First-principles data

When TaRu27Si26 (space group Pm-3m) is calculated with r²SCAN, the εd of occupied Ru states is -3.84 eV.